According to DFT (r2SCAN), hexagonal Ta₂Fe₃Cu (P6₃/mmc) has a formation energy of -0.04 eV atom⁻¹.